Calculated properties

We ran r2SCAN ΔSCF on r2SCAN+rVV10 geometries on a Zr atom (in Cl3Zr; bonded to 3 Cl, and to 3 N of the surface) of the adsorbed product of the step N-H* + ZrCl4 → N-ZrCl3* + HCl on TiN(111) with a complete NH monolayer at the would-be N positions (surface coverage 1.08 nm⁻²) (remark: its lab check passed, but had no case like this; an idealized termination; its calibration, in a metal, may not carry over; the product may have lower forms; less sure for a transition metal in a compound) and found that its core-level Zr 3d5/2 binding energy (from the Fermi level, calibrated to one measured line) is 181.15 eV.